Calculations on BeHg3Te2S2 (Amm2) with PET-OMat-S (machine-learned potential) (remark: doubtful: the cell and its end members may not have kept one structure) yield a ΔE_mix vs. Amm2 BeHg3Te4 and Amm2 BeHg3S4 of 47.34 meV per atom.